Formula & Space group & System & Theory & Computed band gap [eV] \\
\hline
Ni3SnN & Pm-3m & +3% biaxial strain in the (111) plane, other dimensions held & PBEsol & 0.00 \\